the reaction cyclo[C(CHCH)CHCHCHCH]* + O* → cyclo[C(CHC)CHCHCHCH]* + OH* on Ru(10-11) by non-spin-polarized r²SCAN+rVV10//rev-vdW-DF2 (remark: the same calculation in rev-vdW-DF2 missed its lab check; these minima needn't be the lowest) → forward activation energy from the local minimum immediately preceding the transition state 0.551 eV, barrier of the reverse reaction from the nearest minimum on the product side of the transition state 0.716 eV
the reaction BHOC(CH3)(CHC(CH3)(O))* → BOC(CH3)(CHC(CH3)(O))* + H* on Rh(111) by non-spin-polarized r²SCAN+rVV10//rev-vdW-DF2 in VASP (remark: the same calculation in rev-vdW-DF2 missed its lab check; these minima needn't be the lowest) → forward activation energy from the local minimum immediately preceding the transition state 0.009 eV, barrier of the reverse reaction from the nearest minimum on the product side of the transition state 0.007 eV